[ωB97M-V//ωB97X-D3(BJ)] gaseous YEt2, name: diethylyttrium (remark: not checked against measurements): adiabatic ionization energy (AIE) = 5.06 eV
[r2SCAN-D4//ωB97X-D3(BJ)] gaseous Fe(CO)3(NH3), name: amminetricarbonyliron (remark: not checked against measurements; a ground state's spin is unsure): adiabatic ionization energy (AIE) = 7.17 eV
[CCSD(T)//ωB97X-D3(BJ)] gaseous MoF3Cl2, name: dichlorotrifluoromolybdenum (remark: not checked against measurements): adiabatic ionization energy (AIE) = 9.55 eV, vertical electron affinity = 3.18 eV, adiabatic electron affinity (EA_a) = 3.71 eV, VDE (anion) = 4.09 eV
[PBE0-D3(BJ)//ωB97X-D3(BJ)] gaseous GeBr4, name: germanium tetrabromide (remark: not checked against measurements): adiabatic ionization energy (AIE) = 10.11 eV, vertical electron affinity = 1.40 eV, adiabatic electron affinity (EA_a) = 2.33 eV, VDE (anion) = 3.40 eV
[PBE0-D3(BJ)//ωB97X-D3(BJ)] gaseous ZnMe(nPr), name: methyl(propyl)zinc (remark: not checked against measurements): adiabatic ionization energy (AIE) = 8.19 eV
[B2GP-PLYP-D3(BJ)//ωB97X-D3(BJ)] gaseous RhCl(NH2), name: amidochlororhodium (remark: not checked against measurements; a ground state's spin is unsure): adiabatic ionization energy (AIE) = 8.84 eV, adiabatic electron affinity (EA_a) = 2.41 eV
[CCSD(T)//ωB97X-D3(BJ)] gaseous CH3, name: methyl radical: adiabatic ionization energy (AIE) = 9.81 eV, adiabatic electron affinity (EA_a) = 0.05 eV
[r2SCAN-D4//ωB97X-D3(BJ)] gaseous Ni(OH)(Me-amd), name: (N,N'-dimethylacetamidinato)(hydroxo)nickel (remark: not checked against measurements; a ground state's spin is unsure): adiabatic ionization energy (AIE) = 7.20 eV
[ωB97M-V//ωB97X-D3(BJ)] gaseous Re(OH)2, name: dihydroxorhenium (remark: not checked against measurements; a ground state's spin is unsure): adiabatic ionization energy (AIE) = 7.64 eV, vertical electron affinity = 0.48 eV
[ωB97M-V//ωB97X-D3(BJ)] gaseous CH3CHOC(O)CH3 (remark: not checked against measurements): adiabatic ionization energy (AIE) = 6.57 eV
[ωB97M-V//ωB97X-D3(BJ)] gaseous Ge(NCO)3, name: tris(isocyanato)germanium (remark: not checked against measurements): adiabatic ionization energy (AIE) = 8.05 eV
[r2SCAN-D4//ωB97X-D3(BJ)] gaseous Mo(CO)2(CNMe), name: dicarbonyl(methyl isocyanide)molybdenum (remark: not checked against measurements; a ground state's spin is unsure): adiabatic ionization energy (AIE) = 7.04 eV
[r2SCAN-D4//ωB97X-D3(BJ)] gaseous PF2Cl, name: chlorodifluorophosphine (remark: not checked against measurements): adiabatic ionization energy (AIE) = 10.37 eV, adiabatic electron affinity (EA_a) = 0.72 eV, VDE (anion) = 3.24 eV
[B2GP-PLYP-D3(BJ)//ωB97X-D3(BJ)] gaseous NHBr2, name: dibromoamine (remark: not checked against measurements): adiabatic ionization energy (AIE) = 9.13 eV, vertical electron affinity = 0.65 eV, electron affinity (adiabatic, anion in loosely held pieces) = 2.26 eV, VDE of the anionic complex of weakly interacting fragments = 3.93 eV
[r2SCAN-D4//ωB97X-D3(BJ)] gaseous HNiPr2, name: diisopropylamine: adiabatic ionization energy (AIE) = 7.45 eV
[CCSD(T)//ωB97X-D3(BJ)] gaseous Ru(OMe)2, name: dimethoxoruthenium (remark: not checked against measurements; a large triples correction; a ground state's spin is unsure): adiabatic ionization energy (AIE) = 7.54 eV
[B2GP-PLYP-D3(BJ)//ωB97X-D3(BJ)] gaseous Ta(NEt2), name: (diethylamido)tantalum (remark: not checked against measurements; spin-contaminated; a ground state's spin is unsure): adiabatic ionisation energy to the rearranged cation = 6.27 eV
[ωB97M-V//ωB97X-D3(BJ)] gaseous SiFClI, name: chlorofluoroiodosilyl radical: adiabatic ionization energy (AIE) = 7.75 eV
[PBE0-D3(BJ)//ωB97X-D3(BJ)] gaseous NbO, name: niobium monoxide: adiabatic ionization energy (AIE) = 7.26 eV
[B2GP-PLYP-D3(BJ)//ωB97X-D3(BJ)] gaseous CHClI, name: chloroiodomethyl radical: adiabatic ionization energy (AIE) = 7.94 eV
[CCSD(T)//ωB97X-D3(BJ)] gaseous BCl(NH2)2, name: diaminochloroborane (remark: not checked against measurements): adiabatic ionization energy (AIE) = 9.69 eV
[CCSD(T)//ωB97X-D3(BJ)] gaseous CoH(CO), name: carbonylhydridocobalt (remark: not checked against measurements; a ground state's spin is unsure): adiabatic ionization energy (AIE) = 8.27 eV
[ωB97M-V//ωB97X-D3(BJ)] gaseous Si(O)H2, name: dihydridooxosilicon (remark: the ion is at best metastable): adiabatic ionization energy (AIE) = 10.44 eV
[B2GP-PLYP-D3(BJ)//ωB97X-D3(BJ)] gaseous GeF2, name: difluorogermylene (remark: not checked against measurements): adiabatic ionization energy (AIE) = 11.50 eV, vertical electron affinity = 0.55 eV, adiabatic electron affinity (EA_a) = 0.72 eV, VDE (anion) = 0.88 eV
[ωB97M-V//ωB97X-D3(BJ)] gaseous SnMe2(CH2Ph), name: (benzyl)dimethyltin (remark: not checked against measurements): adiabatic ionization energy (AIE) = 6.04 eV
[ωB97M-V//ωB97X-D3(BJ)] gaseous GeMe2(OiPr), name: isopropoxodimethylgermanium (remark: not checked against measurements): adiabatic ionization energy (AIE) = 6.15 eV
[r2SCAN-D4//ωB97X-D3(BJ)] gaseous MgBr2, name: magnesium dibromide (remark: not checked against measurements): adiabatic ionization energy (AIE) = 10.18 eV, vertical electron affinity = 0.61 eV, adiabatic electron affinity (EA_a) = 1.26 eV, VDE (anion) = 1.98 eV
[r2SCAN-D4//ωB97X-D3(BJ)] gaseous Cu(acac)(PF3), name: (acetylacetonato)(trifluorophosphine)copper (remark: not checked against measurements): adiabatic ionization energy (AIE) = 7.98 eV, adiabatic electron affinity (EA_a) = 0.36 eV, VDE (anion) = 2.82 eV
[CCSD(T)//ωB97X-D3(BJ)] gaseous TiCl4, name: titanium tetrachloride (remark: not checked against measurements): adiabatic ionization energy (AIE) = 11.39 eV
[ωB97M-V//ωB97X-D3(BJ)] gaseous Ru(O)H, name: hydridooxoruthenium (remark: not checked against measurements; a ground state's spin is unsure): adiabatic ionization energy (AIE) = 9.02 eV, adiabatic electron affinity (EA_a) = 1.38 eV, VDE (anion) = 1.40 eV
[ωB97M-V//ωB97X-D3(BJ)] gaseous CHClBr2, name: dibromochloromethane (remark: not checked against measurements): adiabatic ionisation energy to the rearranged cation = 10.15 eV, electron affinity (adiabatic, anion in loosely held pieces) = 1.25 eV
[B2GP-PLYP-D3(BJ)//ωB97X-D3(BJ)] gaseous CuBr, name: copper monobromide (remark: not checked against measurements; includes a large, rough spin-orbit shift): adiabatic ionization energy (AIE) = 9.55 eV